Calculated properties

- FeSn$_2$(BO$_3$)$_2$ (C2/m, #12): r2SCAN+U+rVV10 magnetization M 0.00 μB per atom